- 4H-SiC, carbon-carbon pair (C(i)–C(Si)), 4H polytype, charge +1, spin 1/2, on the quasi-cubic site of Si, about Cs symmetry, nucleus: C with 4 Si at 1.88 to 1.89 Å, 4.24 Å from the atom with the most spin, mean of 2 alike: DFT-HSE06 isotropic HFCC for ¹³C 10.4 MHz, b(¹³C) (where A∥ = a + 2b) 1.37 MHz, local spin population from Voronoi analysis 0.014 electrons, local s-channel spin population (PAW-sphere projection) 0.002 electrons, net p-electron spin within the atom's projector augmented-wave sphere 0.007 electrons